Computed values

Compound	Space group	Case	Functional	Remark	Result
CaAuGa6	P4/mmm	+1.5% biaxial strain in the (001) plane	r²SCAN	-	strain energy per atom 1.176 meV per atom; average in-plane stress (tensile positive) 0.815 GPa
trigonal Ba$_{3}$P$_{2}$O$_{2}$S$_{6}$	P-3m1	-	r2SCAN-L	doubtful: it includes the strain energy of another functional's geometry	formation energy per atom -1.81 eV per atom
tetragonal Sc$_{4}$BSb$_{2}$	I4/mmm	-	N12	-	elastic constant C$_{33}$ 191.9 GPa; elastic constant C$_{44}$ 14.44 GPa; Poisson's ratio (Hill) 0.295
orthorhombic PdSiTe	Pca2$_{1}$	+2% (100) biaxial strain	GGA-PBEsol	doubtful: the average over energy may be far from the value at the Fermi level itself, and can even change the other way	mean density of states in a window of roughly ±0.4 eV centred on E$_{F}$ 0.218 states/eV per atom
cubic YCoZn$_{4}$ intermetallic	F-43m	at p = 2.5 GPa	GGA-PBEsol	-	computed minimum direct band gap 0.750 eV
C6H14N4O4Te2	P-1	-	rVV10	without LO-TO splitting	highest phonon wavenumber at q = 0 (without LO–TO splitting) 3417 cm⁻¹
cubic RhCo$_{7}$ intermetallic	Fm-3m	+4.5% (001) biaxial strain	GGA-PBEsol	-	strain energy per atom 30.50 meV per atom; average in-plane stress (tensile positive) 8.625 GPa
1T-NbS2	P-3m1	at 1 GPa	r2SCAN+rVV10+SOC	-	mean density of states in a window of roughly ±0.2 eV centred on E$_{F}$ 0.597 states/eV per atom; ⟨v$_{F}$⟩ 4.531 10⁵ m/s
orthorhombic V$_{2}$Al intermetallic	Fmmm	-	HSEsol	-	volume per atom 13.4 Å³/atom
tetragonal NiZr$_{4}$N$_{5}$ (nickel zirconium nitride)	I4/m	-	PET-OMat-S (machine-learned potential)	-	lowest optical-branch frequency at the BZ center (negative for an imaginary mode) -144.1 cm⁻¹
tetragonal Cu$_{2}$Al$_{3}$ intermetallic	I4/mmm	-	GGA-PBEsol	-	volume per atom 13.8 Å³/atom
monoclinic TaNb$_{4}$VC$_{3}$ (tantalum niobium vanadium carbide)	Cm	-	mBEEF	-	computed band-gap energy 0.00 eV